Computed values

PBEsol on HSE06 geometries gives an In vacancy with added 3 H (charge 0; 3.4 Å into the amorphous In2O3 from the interface; nearest its centre are H at 0.6 Å, O at 1.4 Å and H at 1.8 Å) in a stack of amorphous HfO2 film on amorphous In2O3 (remark: atoms' shifts narrowly missed their lab check; one small model of the interface; includes a wider rearrangement of the stack) an initial-state contribution to the defect-induced In 3d binding-energy shift of an atom 3.9 Å from the defect's center of -0.03 eV, an initial-state contribution to the defect-induced O 1s binding-energy shift of an atom 4.1 Å from the defect's center of 0.28 eV, an initial-state contribution to the defect-induced In 3d binding-energy shift of an atom 4.2 Å from the defect's center of 0.05 eV, a defect-induced O 1s XPS binding energy shift in the initial-state approximation, averaged over 2 atoms located 4.3 Å from the center of the defect of 0.04 eV, an initial-state contribution to the defect-induced In 3d binding-energy shift of an atom 4.4 Å from the defect's center of 0.03 eV and an initial-state contribution to the defect-induced O 1s binding-energy shift of an atom 4.4 Å from the defect's center of 0.24 eV.